Within DFT (r2SCAN), Pd₈Au₂Te (C2/m, no. 12) is found to have an average QTAIM charge of Pd of -0.02 e, an average QTAIM charge of Au of -0.14 e and an average QTAIM charge of Te of 0.45 e.
Rb2IF (P4/nmm) was studied in r2SCAN shifted to the HSE06 gap+SOC, where its ordinary refractive index at 589 nm equals 1.67 and its refractive index nc at 589 nm equals 1.65.
Within r2SCAN+U, HfMoO₄ (C2/m, no. 12) is found to have an electric field gradient (EFG) Vzz at hafnium nuclei of 16.6 ×10²¹ V/m², an EFG asymmetry parameter η at the Hf site of 0.59, a magnitude of the Hf quadrupole coupling constant of 1356 MHz, a highest ν_NQR(Hf) of 280 MHz, an electric field gradient (EFG) Vzz at molybdenum nuclei of -9.78 ×10²¹ V/m² and an EFG asymmetry parameter η at the Mo site of 0.29.
Within DFT (r2SCAN), BaIrAl₃ (Imma, no. 74) is found to have a number of electrons in occupied 5p states per Ba atom of 5.9, a Ba 5p-band center vs. EF (occupied states) of -13.94 eV, a number of electrons in occupied 5d states per Ir atom of 8.3, an Ir 5d-band center vs. EF (occupied states) of -3.49 eV, a number of electrons in occupied 3p states per Al atom of 2.3 and an Al 3p-band center vs. EF (occupied states) of -3.28 eV.